First-principles data

| compound | functional | remark | E_th (thermochemical, 0 K) [eV] |
|---|---|---|---|
| the gas-phase dissociative ionization e⁻ + BMeCl2 → BCl2 + CH3⁺ + 2 e⁻ | r2SCAN-D4//ωB97X-D3(BJ) | not checked against measurements | 14.32 |